## amorphous InGaZnO_x (In/Ga/Zn molar ratio 1/1/4), Zn atom (bonded to 4 O; 3.49 Å from the defect) at interstitial H (charge -1; as H on metal; nearest metals Ga at 1.5 Å, Ga at 2.3 Å, Zn at 2.5 Å, Zn at 3.0 Å and Ga at 3.1 Å)
r2SCAN meta-GGA results
remark: not checked against measurements; a learned potential made the glass; usually not the lowest form at this charge; without the cell's charged background, about 0.2 eV higher per unit of positive charge; with the core hole its sign may differ
initial-state Zn 1s binding energy relative to the average for zinc in the defect-free film: 0.13 eV
ΔE<sub>B</sub>(Zn 1s, initial state) with respect to the same site in the defect-free cell: 0.06 eV

## amorphous InGaZnO4, Zn atom (bonded to 4 O; 2.26 Å from the defect) at interstitial H (charge -1; as a hydroxyl; nearest metals Zn at 2.2 Å, Zn at 2.3 Å, Ga at 2.4 Å, In at 2.7 Å and In at 3.0 Å)
r2SCAN meta-GGA results
remark: not checked against measurements; a learned potential made the glass; it may ionize in a larger cell; metals trap two of the electrons, and in HSE06 such forms are almost never as stable as charge +1; includes a lasting rearrangement of the glass; without the cell's charged background, about 0.2 eV higher per unit of positive charge; with the core hole its sign may differ
initial-state Zn 1s binding energy relative to the average for zinc in the defect-free film: -0.28 eV
ΔE<sub>B</sub>(Zn 1s, initial state) with respect to the same site in the defect-free cell: -0.30 eV

## amorphous In-Ga-Zn oxide (In:Ga:Zn = 2:1:1), Zn atom (bonded to 4 O; 2.42 Å from the defect) at interstitial H (charge -1; as H on metal; nearest metals In at 1.8 Å, In at 2.3 Å, Zn at 2.4 Å, Zn at 3.0 Å and Zn at 3.1 Å)
r2SCAN meta-GGA results
remark: not checked against measurements; a learned potential made the glass; usually not the lowest form at this charge; without the cell's charged background, about 0.2 eV higher per unit of positive charge; with the core hole its sign may differ
initial-state Zn 1s binding energy relative to the average for zinc in the defect-free film: 0.22 eV
ΔE<sub>B</sub>(Zn 1s, initial state) with respect to the same site in the defect-free cell: 0.03 eV

## amorphous Ga-Zn oxide (Ga:Zn = 1:5), Zn atom (bonded to 4 O; 3.73 Å from the defect) at an O vacancy (charge 0; the missing O was bonded to 2 Ga and 1 Zn; nearest metals Ga at 1.4 Å, Ga at 1.6 Å, Zn at 1.7 Å, Zn at 3.3 Å and Zn at 3.4 Å)
r2SCAN meta-GGA results
remark: not checked against measurements; a learned potential made the glass; with the core hole its sign may differ
initial-state Zn 1s binding energy relative to the average for zinc in the defect-free film: -0.25 eV
ΔE<sub>B</sub>(Zn 1s, initial state) with respect to the same site in the defect-free cell: 0.01 eV